DFT-r2SCAN gives orthorhombic ordered ScSe₀.₂₅S₀.₇₅(110) surface (space group Cmmm) (a half-occupied layer of SeS termination above 2 Sc) a surface formation energy of 1.19 J/m². DFT-r2SCAN predicts that rhombohedral Ti₄C₃N(0001) surface (space group R3̄m) (a half-occupied layer of N termination above Ti) has a surface formation energy of 3.27 J/m². DFT-r2SCAN gives monoclinic FeSiB(001) surface (space group C2/m) (Si termination above Fe) a surface formation energy of 2.00 J/m². r2SCAN+rVV10 predicts that orthorhombic Rb₂CuBr₂Cl₂(001) surface (space group Cmce) (Cl termination above Rb₂CuBr₂) has a surface formation energy of 0.24 J/m².